DFT results

| Crystal | Symmetry | System | Method | Remark | Result |
|---|---|---|---|---|---|
| CdI2-type Br2Fe | - | sheet, 4-layer | RPBE | - | vacuum work function 5.00 eV |
| TiPtSTe3 | Pm | Sb substituting for Te (site 2 of 3), 1 in 12 | PET-OMat-S (machine-learned potential) | doubtful: it includes the strain energy of another functional's geometry | energy of substitution 0.32 eV |
| TaGe2 | Fddd | (001) surface, 4.4 Å film | DFT-PBEsol | - | average nearest-neighbor distance 2.619 Å; geometric slab thickness excluding atomic radii 2.510 Å; shortest interatomic distance d_min 2.619 Å |
| cubic F4InTi | #215 | neutral Ti-on-In antisite (Ti_In), 24-atom supercell | DFT-PBEsol | - | total magnetization of the cell 7 μ_B |
| rhombohedral In2MgN2(11-20) surface | #166 | 8.3 Å slab | SevenNet-l3i5 (machine-learned potential) | - | surface energy σ 1.00 J m-2 |
| orthorhombic C3NbTa2 | #71 | - | DFT-PBE | - | average DOS within approximately ±0.2 eV of the Fermi level 0.306 states/eV per atom |
| Ba4SnPb3S8 | P1 | - | DFT (LDA) | - | formation energy from the elements -1.53 eV atom⁻¹ |
| monoclinic CoFeNi | #10 | - | DFT-PBE | - | shortest interatomic distance d_min 2.422 Å |